Calculated properties

formula	symmetry	case	functional	remark	result
Nb2Co3Si	P63/mmc	-	DFT (r2SCAN)	-	volume 12.6 Å^3/atom
MgTiGa2	P4/mmm, No. 123	-	hybrid DFT (HSE06)	without LO-TO splitting	top zone-centre optical mode 327 1/cm
MgHg3SeSTe2	Cm, No. 8	-	BLYP	doubtful: it includes the strain energy of another functional's geometry	E_f -0.47 eV/atom
Sb2O2Te	I4/mmm, No. 139	-	SevenNet-0 (machine-learned potential)	-	E_f -0.76 eV/atom
InGa2Al3As6	P3m1, No. 156	-	hybrid DFT (HSE06)	-	calculated energy band gap 1.40 eV
AlVCl4I2	C2/m	on the lattice of VCrCl4I2	r2SCAN+rVV10	-	maximum local spin moment 1.864 μB
K5AgO2Se	P4/mmm, No. 123	under uniaxial strain of +2% in the [001] direction, other dimensions fixed	DFT-LDA	-	calculated lowest direct band-gap energy E_dir 1.434 eV
HfSn2GeO8	Cmmm, No. 65	-	HSE06+BSE	-	real part of the complex refractive index at 589 nm with excitonic effects 2.053